Computed values

| Crystal | Symmetry | Case | Method | Remark | Result | experiment |
|---|---|---|---|---|---|---|
| rutile molybdenum dioxide | - | - | rVV10 | doubtful: it includes the strain energy of another functional's geometry | formation energy from the elements -2.09 eV per atom | formation enthalpy -130 kcal/mol (tetragonal, TiO2 type, 298 K) |
| CoRh | P-6m2, no. 187 | - | PBEsol | - | volume per atom 12.3 Å3/atom | - |
| ordered In0.8Al0.2As | R3m, no. 160 | Cd dopant on an In site (site 2 of 4), 25% Cd | PBE | - | cell parameter a 4.277 Å; lattice constant c 53.36 Å; mean distance between the dopant and its 4 nearest neighbours 2.669 Å; lattice volume change on a per-atom basis -0.585 % | - |
| NaCl-type strontium telluride | - | (110) facet, 11.7 Å film | HSE06@PBE | - | ionization energy 4.49 eV | - |
| Zn3SSeTe | P3m1, no. 156 | (11-20) facet, 4.1 Å film | PBE | - | E_vac − E_CBM 3.25 eV | - |
| Hg2PI | R3m, no. 160 | - | PBE+D3(BJ) | - | formation energy from the elements -0.12 eV per atom | - |
| zirconium nitride chloride | - | Se dopant on a Cl site in a sheet, 1 in 8 | PBEsol | - | substitution energy E_sub 2.98 eV | - |
| calcium chloride | Fm-3m, no. 225 | - | HSEsol | - | calculated band gap 6.17 eV | CaCl2 (Pnnm): band gap 10.5 eV (single crystal, XPS and quantum yield) |
| Cd2PCl | R3m, no. 160 | (11-20) facet, 4.3 Å film | revPBE+D3 | - | surface energy 0.36 J/m2 | - |
| Si2GeN4 | P21/m | Se substituting for N (site 3 of 4), 1 in 16 | PBE | - | net spin magnetic moment per cell 1 μB; largest atomic spin magnetic moment 0.263 μB | - |
| Ni3Pt2Co | C2/m, no. 12 | (100) facet, 6.4 Å film | EAM (force field) | - | surface energy 2.49 J/m2 | - |
| Al6VZr | P4/mmm, no. 123 | neutral Zr vacancy defect, 32-atom cell, from the pure elements | MACE-MPA-0 (machine-learned potential) | - | defect formation energy 1.98 eV | - |
| Sn3GeSi2N8 | Pm | - | PBEsol | doubtful | directional harmonic mean hole mass ⟨1/m_h*⟩⁻¹ 5.218 m₀ | - |
| Al3CoRhRu | Amm2, no. 38 | (010) facet, 10.3 Å film | PBEsol | - | workfunction 4.84 eV | - |
| α-aluminum oxide | - | (0001) facet, 6.6 Å film | HSE06@PBE | - | ionization energy 8.18 eV | - |
| LaGd3O6 | Pm | N substituting for O (site 1 of 6), 1 in 18 | r2SCAN | doubtful: it includes the strain energy of another functional's geometry | substitution energy E_sub 5.24 eV | - |